Computed values

- monoclinic zirconia (P2$_1$/c, monoclinic), C$_{O}$–Hf$_{Zr}$ pair, charge -1, spin 1/2, on the O site with 4 Zr at a mean 2.21 Å, about C1 symmetry, nucleus: Zr with 6 O at 2.05 to 2.31 Å and 1 C at 2.27 Å, 2.27 Å from the atom with the most spin: HSE06 hybrid DFT (remark: this charge is never the stable one; the isotropic part lacks core polarization) anisotropic component (A∥ − A$_{iso}$)/2 of the ⁹¹Zr hyperfine tensor -18.8 MHz
- HfZrO4 (Pc), Ag on Hf's site, polar orthorhombic phase, Hf and Zr in alternate (001) planes, charge +1, spin 1, about C1 symmetry, nucleus: Zr with 7 O at 2.02 to 2.26 Å, 4.37 Å from the atom with the most spin: PBEsol on HSE06 geometries (remark: hardly checked against measurements for such a metal; a lower, rearranged state exists; the isotropic part lacks core polarization) anisotropic component (A∥ − A$_{iso}$)/2 of the ⁹¹Zr hyperfine tensor -0.49 MHz